Computed values

CuO (space group #84)
functional: r2SCAN
formation enthalpy: -0.72 eV per atom
measured: CuO (tenorite, C2/c): formation enthalpy -157.3 kJ/mol (298 K)